First-principles data

At the HSE06 (relaxed in HSE06) + transition-state theory with r2SCAN prefactors level, an O vacancy in amorphous In-Hf oxide (In:Hf = 5:1) (mean over sites) (remark: a learned potential made the glass; not checked against measurements; leaves out hops that are too fast for the theory, which lowers the mean) shows a log10(k/s⁻¹) for the lowest-barrier vacancy jump at 100 °C, q = +2 of 4.7, a log10(k/s⁻¹) for the lowest-barrier vacancy jump at 250 °C, q = +2 of 7.0 and a log10(k/s⁻¹) for the lowest-barrier vacancy jump at 400 °C, q = +2 of 8.1.

According to HSE06, In on Mg's site in MgZn3Se4 [P-43m] (an ordered alloy, with the pure elements as reservoirs) (remark: not checked against measurements) has an E_form (EF at midgap) of 1.37 eV, a ground-state defect charge for EF − EV = Eg/2 of 1 e and a defect formation energy at the valence band maximum (q = +1) of 0.05 eV.